Simulation summary

MgZnCo4S8 (space group F-43m) by r²SCAN (remark: signs depend on the cell's orientation) -> second-order non-linear optical coefficient d14 16.4 pm/V